Computed values

crystal; space group; theory; maximum local magnetic moment [Bohr magnetons]; magnetization [T]; absolute spin polarisation at the Fermi level [%]; min(E_non-FM) − EFM [meV per magnetic atom]
MnTiS2; P-6m2; r2SCAN; 4.10; 0.00; 0.00; -88